First-principles data

compound & symmetry & method & result \\
\hline
Sc5Te3 & No. 193 & r2SCAN meta-GGA & nearest neighbours (Sc–Te) 2.87 Å; nearest neighbours (Sc–Sc) 2.90 Å \\
Cl2H6N2Pb & No. 12 & r2SCAN+rVV10 & nearest neighbours (N–H) 1.02 Å; nearest neighbours (H–Cl) 2.44 Å; nearest neighbours (Pb–N) 2.65 Å \\
Cd2InNaO4 & No. 121 & r2SCAN meta-GGA & nearest neighbours (In–O) 2.06 Å; nearest neighbours (Cd–O) 2.20 Å; nearest neighbours (Na–O) 2.29 Å \\
MgHfPt6 & P4/mmm & r2SCAN meta-GGA & nearest neighbours (Mg–Pt) 2.79 Å; nearest neighbours (Pt–Pt) 2.79 Å; nearest neighbours (Hf–Pt) 2.81 Å \\
PuS8Ta4 & No. 12 & r2SCAN meta-GGA & nearest neighbours (Ta–S) 2.42 Å; nearest neighbours (Pu–S) 2.77 Å \\
Ag7BaZn5 & No. 44 & r2SCAN meta-GGA & nearest neighbours (Zn–Zn) 2.61 Å; nearest neighbours (Ag–Zn) 2.72 Å; nearest neighbours (Ag–Ag) 2.79 Å; nearest neighbours (Ba–Ag) 3.33 Å \\
CrMn4Ta5 & No. 123 & r2SCAN meta-GGA & nearest neighbours (Ta–Mn) 2.64 Å; nearest neighbours (Ta–Cr) 2.67 Å \\
Cl8Na2PaPb & No. 10 & r2SCAN+rVV10 & nearest neighbours (Pa–Cl) 2.64 Å; nearest neighbours (Na–Cl) 2.69 Å; nearest neighbours (Pb–Cl) 2.76 Å \\
F5RaSc & No. 63 & r2SCAN meta-GGA & nearest neighbours (Sc–F) 1.99 Å; nearest neighbours (Ra–F) 2.78 Å \\
Co2NiSb6 & No. 162 & r2SCAN meta-GGA & nearest neighbours (Co–Sb) 2.50 Å; nearest neighbours (Ni–Sb) 2.58 Å \\
Al5CuIr4 & No. 123 & r2SCAN meta-GGA & nearest neighbours (Cu–Al) 2.56 Å; nearest neighbours (Ir–Al) 2.59 Å \\
Ti5WZn4 & No. 123 & r2SCAN meta-GGA & nearest neighbours (Ti–W) 2.70 Å; nearest neighbours (Ti–Zn) 2.72 Å \\